DFT results

Task: estimate the DFT (PBEsol) result for B1 aluminum nitride.
Answer: unit cell dimension a 4.049 Å, ρ_calc 4.101 g/cm³, average distance from each atom to its closest neighbor 2.025 Å and mean Al–neighbor distance (6 nearest neighbors) 2.025 Å
In experiments on it, a = 4.045 Å (rock-salt (B1), X-ray powder diffraction). In experiments on AlN (P63mc), the density is 3.255 g/cm³ (ceramic, 98-99.8% purity).

Task: estimate the DFT (PBEsol) result for YGaN2 (P3m1, no. 156) (-1% (0001) biaxial strain).
Answer: unit cell dimension a 3.484 Å, length of lattice vector c 5.512 Å, ρ_calc 5.348 g/cm³, average distance from each atom to its closest neighbor 2.016 Å, d_min(Y–first shell) 2.151 Å and longest center-to-vertex distance in the Y coordination polyhedron 2.307 Å

Task: estimate the DFT (PBEsol) result for Ga2AlNP2 (Imm2, no. 44).
Answer: unit cell dimension a 3.616 Å, cell length b 3.666 Å, length of lattice vector c 15.02 Å, ρ_calc 4.044 g/cm³ and average distance from each atom to its closest neighbor 2.159 Å

Q: What does DFT (r2SCAN) give for CaC2-I (I4/mmm)?
A: The unit cell dimension a is 3.873 Å, the length of lattice vector c is 6.406 Å, the ρ_calc is 2.216 g/cm³ and the average distance from each atom to its closest neighbor is 1.695 Å.
When it is measured, a = 3.878, c = 6.383 Å (tetragonal) and the density is 2.2 g/cm³ (298 K).

Task: estimate the DFT (PBEsol) result for wurtzite BP (P63mc) (-1.2% biaxial strain in the (11-20) plane).
Answer: unit cell dimension a 3.153 Å, length of lattice vector c 5.212 Å, ρ_calc 3.069 g/cm³, average distance from each atom to its closest neighbor 1.934 Å, d_min(B–first shell) 1.934 Å and longest center-to-vertex distance in the B coordination polyhedron 1.953 Å
Experiment gives unstrained BP (cubic, F-43m) a density of 2.9 g/cm³ (298 K).

Q: What does DFT (PBEsol) give for rock-salt cesium hydride (Fm-3m, no. 225)?
A: The unit cell dimension a is 6.260 Å, the ρ_calc is 3.626 g/cm³, the average distance from each atom to its closest neighbor is 3.130 Å and the mean Cs–neighbor distance (6 nearest neighbors) is 3.130 Å.
Experimentally, it has a = 6.39 Å (rock salt) and a density of 3.41 g/cm³ (cubic).